DFT results

An O vacancy (charge +2; 0.6 Å into the amorphous SiO2 from the interface; nearest its centre are Si at 1.9 Å, O at 2.1 Å and Si at 2.2 Å) in a stack of SiO2 on 4H-SiC(11-20) was studied in PBEsol on HSE06 geometries (remark: atoms' shifts narrowly missed their lab check; one small model of the interface), where its initial-state Si 2p BE with the defect minus that without it, for one atom 1.9 Å from the defect center equals 1.62 eV, its initial-state O 1s BE with the defect minus that without it, for one atom 2.1 Å from the defect center equals 2.16 eV, its initial-state Si 2p BE with the defect minus that without it, for one atom 2.2 Å from the defect center equals 1.90 eV, its initial-state C 1s BE with the defect minus that without it, for one atom 2.6 Å from the defect center equals 1.66 eV, its initial-state O 1s BE with the defect minus that without it, for one atom 2.6 Å from the defect center equals 1.82 eV and its initial-state O 1s BE with the defect minus that without it, for one atom 2.8 Å from the defect center equals 1.02 eV. Within PBEsol on HSE06 geometries, a Si dangling bond (backed by three Si, a model of the Pb1 centre) with added F (charge 0; at the interface; nearest its centre are F at 0.8 Å, Si at 0.8 Å and Si at 2.7 Å) in a stack of nitrided SiO2 on Si(001) (remark: atoms' shifts narrowly missed their lab check; one small model of the interface) is found to have an initial-state Si 2p BE with the defect minus that without it, for one atom 0.8 Å from the defect center of 0.82 eV, a defect-induced Si 2p XPS binding energy shift in the initial-state approximation, averaged over 2 atoms located 2.7 Å from the center of the defect of -0.04 eV, an initial-state Si 2p BE with the defect minus that without it, for one atom 2.8 Å from the defect center of 0.00 eV, an initial-state O 1s BE with the defect minus that without it, for one atom 3.1 Å from the defect center of 0.02 eV, an initial-state O 1s BE with the defect minus that without it, for one atom 3.2 Å from the defect center of -0.07 eV and an initial-state O 1s BE with the defect minus that without it, for one atom 3.6 Å from the defect center of -0.08 eV. Within PBEsol on HSE06 geometries, interstitial H (charge -1; 8.7 Å into the Si0.75Ge0.25 from the interface; nearest its centre are H at 0.0 Å, Si at 1.7 Å and Si at 2.4 Å) in a stack of SiO2 on Si0.75Ge0.25(001) strained to Si (remark: atoms' shifts narrowly missed their lab check; one small model of the interface; the alloy is an ordered stand-in) is found to have an initial-state Si 2p BE with the defect minus that without it, for one atom 2.8 Å from the defect center of -0.27 eV, an initial-state Si 2p BE with the defect minus that without it, for one atom 2.9 Å from the defect center of -0.25 eV, an initial-state Si 2p BE with the defect minus that without it, for one atom 3.0 Å from the defect center of -0.25 eV, an initial-state Ge 2p BE with the defect minus that without it, for one atom 4.3 Å from the defect center of -0.59 eV, an initial-state Si 2p BE with the defect minus that without it, for one atom 4.3 Å from the defect center of -0.29 eV and a defect-induced Si 2p XPS binding energy shift in the initial-state approximation, averaged over 2 atoms located 4.4 Å from the center of the defect of -0.23 eV.